formula  space group  case  method  remark  result
monoclinic B8 N7 P1  Pm  -  GFN1-xTB (tight binding)  -  calculated band-gap energy 3.96 eV
tetragonal Al4 Cu1 Ni3  P4/mmm  -  AM05  -  near-Fermi-level density of states (DOS, window half-width ≈ 0.2 eV) 0.313 states/eV per atom
tetragonal Co2 Ga1 Sn1  P4/mmm  9 GPa  PBE  -  ⟨vF⟩ 4.768 10⁵ m/s; largest single-site spin moment (m_max) 0.683 μB
tetragonal O2 Pb1 S1 Ti1  P4mm  5 GPa  PW91  -  mean atomic volume 16.2 A^3/atom
tetragonal B2 Co2 La1  I4/mmm  -  PBE  -  bulk resistivity × MFP, c direction 11.26 10⁻¹⁶ Ω m²
BaCd2P2  P-3m1  +0.8% biaxial strain in the (0001) plane  PBE  -  harmonic average of the effective mass of holes over crystal directions 0.163 m0; strain energy per atom 1.068 meV atom⁻¹; average in-plane normal stress (+ tensile, − compressive) 0.837 GPa
Pd3Bi2AlCl2  I-4m2  at 2 GPa  r2SCAN+rVV10  -  mean atomic volume 21.0 A^3/atom
trigonal Br1 Sb1 Si1  P3m1  cell parameters taken from SiSbI  rev-vdW-DF2  -  mean nearest-neighbour (NN) spacing 2.771 Å; average Br-site bond length (3 nearest neighbors) 3.053 Å
trigonal Sn1 Te4 Zr1  P-3m1  biaxial ε∥ = +1%, (0001) plane  r2SCAN+rVV10  -  near-Fermi-level density of states (DOS, window half-width ≈ 0.2 eV) 0.241 states/eV per atom
rhombohedral Re1 S1 Te1  R3m  -  LDA  without LO-TO splitting  highest-frequency Γ mode without LO–TO splitting 385 1/cm
orthorhombic Ge1 O6 Zr2  Immm  -  LDA  -  calculated minimum vertical band gap 0.846 eV
orthorhombic Cd1 Co1 F4  Cmmm  magnetic moments reversed on every other (010) plane  HSE03  -  calculated band-gap energy 3.34 eV
monoclinic Al1 Ga1 In2 N4  Cm  -  PBE  -  d_min(N–first shell) 1.935 Å; maximum distance from N to its first-shell neighbors 2.198 Å
KScRu2O6  Amm2  -  PBE  -  mean atomic volume 12.2 A^3/atom
tetragonal Fe1 Mn1 Ni3 Pt3  P-4m2  -  MACE-MPA-0 (machine-learned potential)  -  Hill-averaged shear modulus GH 91.69 GPa; Hill-averaged Young's modulus 240.3 GPa; elastic stiffness constant C11 287.6 GPa; elastic stiffness constant C12 175.3 GPa; elastic stiffness constant C13 165.8 GPa; elastic stiffness constant C33 310.8 GPa
rhombohedral Cd1 Pb1 Se1 Te1  R3m  -  PET-OMat-S (machine-learned potential)  without LO-TO splitting  highest-frequency Γ mode without LO–TO splitting 126 1/cm
rock-salt VC  Fm-3m  -  rev-vdW-DF2  -  near-Fermi-level density of states (DOS, window half-width ≈ 0.2 eV) 0.562 states/eV per atom; ⟨vF⟩ 4.687 10⁵ m/s
half-Heusler CoMnSb  -  -  PBEsol  -  near-Fermi-level density of states (DOS, window half-width ≈ 0.2 eV) 0.530 states/eV per atom; ⟨vF⟩ 3.613 10⁵ m/s; spin polarization around the Fermi energy 96.56 %; Hill-averaged shear modulus GH 61.00 GPa; Hill-averaged Young's modulus 159.7 GPa; elastic stiffness constant C11 223.9 GPa
orthorhombic Mo1 Ti1  Cmmm  ε_[010] = -1.6%, uniaxial  EAM (force field)  doubtful: it relaxed to a cell whose proportions differ from the given one's by over 8%  mean atomic volume 16.4 A^3/atom
trigonal C1 N1 Nb1 Ti1  P3m1  -  PET-MAD-S 1.6 (machine-learned potential)  -  bulk modulus B 251 GPa
spinel Lu2CdS4  -  -  LAK  -  me* 0.28 m0
Fe2Co2PtNi7  Pmm2  +3% biaxial strain in the (001) plane  PBE  -  maximum distance from Co to its first-shell neighbors 2.621 Å; out-of-plane strain ε⊥ for the (001) orientation -3.755 %
Zr2Ti2CoPt  C2/m  -  EAM (force field)  -  bulk modulus B 140 GPa
monoclinic Ge2 Si3  C2/m  biaxial ε∥ = +1%, (001) plane  GFN1-xTB (tight binding)  -  calculated band-gap energy 0.29 eV